Within PET-OMAD-S (machine-learned potential), NiS in Fm-3m is found to have a shear modulus (Hill average) of 43.68 GPa, a Young's modulus (Hill average) of 119.9 GPa, an energy relative to the R3m structure of 158.1 meV/atom, a Poisson's ratio (Hill average) of 0.373, a longitudinal speed of sound in a polycrystal of 5.990 km/s and a transverse speed of sound in a polycrystal of 2.698 km/s. In3Ga4Sb7 in R3m was studied in DFT-PBEsol, where its shear modulus (Hill average) equals 24.23 GPa, its Young's modulus (Hill average) equals 61.96 GPa, its elastic constant C11 equals 81.04 GPa, its elastic constant C12 equals 30.61 GPa, its elastic constant C13 equals 26.47 GPa and its elastic constant C33 equals 90.67 GPa. Within rigid-ion Morse (force field), CaMgSn2O6 in Imm2 is found to have a shear modulus (Hill average) of 88.79 GPa, a Young's modulus (Hill average) of 227.3 GPa, a highest zone-centre vibration of the computed cell of 839.3 cm⁻¹, a Poisson's ratio (Hill average) of 0.280, a longitudinal speed of sound in a polycrystal of 7.252 km/s and a transverse speed of sound in a polycrystal of 4.010 km/s. Within PET-OMat-S (machine-learned potential), DyCuP2 in I-4m2 is found to have a shear modulus (Hill average) of 60.60 GPa, a Young's modulus (Hill average) of 151.2 GPa, an elastic constant C11 of 180.6 GPa, an elastic constant C12 of 72.40 GPa, an elastic constant C13 of 55.96 GPa and an elastic constant C33 of 171.9 GPa.